First-principles data

Task: estimate the DFT-PBEsol result for Ir2Cu2Al3 (I4mm).
Answer: average volume per atom 13 Å^3/atom

Task: estimate the GW (G₀W₀@HSE06) result for ordered Sc₀.₅Ga₀.₅N (R-3m) (in the InGaN₂ lattice).
Answer: computed energy gap 2.7 eV